{"formula": "Au2CrO2", "sg": "P-3m1", "case": "-0.5% biaxial strain in the (0001) plane", "xc": "GGA-PBEsol", "volume [Å³ per atom]": 12.7}
{"formula": "Pt3AuZn4", "sg": "P4/mmm", "xc": "r²SCAN", "resistivity at 300 K [μΩ cm]": 6.5}
{"formula": "Ti2Pt3Ga", "sg": "P4/mmm", "xc": "r²SCAN", "theoretical band gap [eV]": 0.00}
{"formula": "Sc2FeRuIn2", "sg": "Amm2", "case": "+2.4% uniaxial strain along [100]", "xc": "r²SCAN", "energy relative to the unstrained cell [meV/atom]": 5.132, "uniaxial stress, positive in tension [GPa]": 3.878}
{"formula": "SrHfIrAl", "sg": "F-43m", "xc": "HSE03", "volume [Å³ per atom]": 19.0}
{"formula": "CsKS", "sg": "R-3m", "xc": "MACE-MPA-0 (machine-learned potential)", "formation energy [eV per atom]": -1.03}
{"formula": "ordered Cu2Sn0.5Si0.5S3", "sg": "Cm", "xc": "HSE", "volume [Å³ per atom]": 19.1}
{"formula": "SrCu2Zn", "sg": "R-3m", "xc": "r²SCAN", "resistivity times mean free path, ρλ (in the basal plane) [10⁻¹⁶ Ω m²]": 9.016, "resistivity times mean free path, ρλ (along c) [10⁻¹⁶ Ω m²]": 24.55}
{"formula": "AuCuGa2O4", "sg": "P-6m2", "xc": "MACE-MPA-0 (machine-learned potential)", "remark": "without LO-TO splitting", "highest zone-center phonon frequency [cm⁻¹]": 638}
{"formula": "TaNb2Si3C6", "sg": "P3m1", "case": "on the lattice of TaTi2Si3C6", "xc": "GGA-PBEsol", "density of states within about 0.4 eV of the Fermi level [states/eV per atom]": 0.298}
{"formula": "paramontroseite VO2", "sg": "Pnma", "xc": "optPBE-vdW", "density of states within about 0.4 eV of the Fermi level [states/eV per atom]": 0.534, "spin polarisation near the Fermi level [%]": 91.82, "largest spin moment on one atom [μB]": 1.036}
{"formula": "Sc3RbCu2O6", "sg": "C2/m", "xc": "GGA-PBEsol", "remark": "doubtful: it relaxed to a cell whose proportions differ from the given one's by over 8%", "onset of strong absorption (10 per μm) [eV]": 3.223, "reflectance at 589 nm [%]": 17.33, "refractive index at 589 nm": 2.427, "extinction coefficient at 589 nm": 0.000, "refractive index at 193 nm": 2.034, "extinction coefficient at 193 nm": 1.287}
{"formula": "Ag2La3In", "sg": "P4/mmm", "xc": "DFT-LDA", "remark": "doubtful: it includes the strain energy of another functional's geometry", "formation energy [eV per atom]": -0.33}
{"formula": "CsAgHfF6", "sg": "P312", "case": "+2.25% shear strain between [1-100] and [11-20]", "xc": "HSE", "mean distance to the nearest neighbour [Å]": 2.179, "shortest distance from Ag to its first shell of neighbours [Å]": 2.502, "longest distance from Ag to its first shell of neighbours [Å]": 2.515}
{"formula": "Ag4OSe", "sg": "P4mm", "xc": "GGA-PBEsol", "remark": "doubtful: the gap is so narrow that the bands may be inverted", "hole mass (harmonic mean over directions) [m_e]": 0.453}
{"formula": "Cs2PuCl6", "sg": "P-3m1", "xc": "PET-OMat-S (machine-learned potential)", "remark": "without LO-TO splitting", "highest zone-center phonon frequency [cm⁻¹]": 280}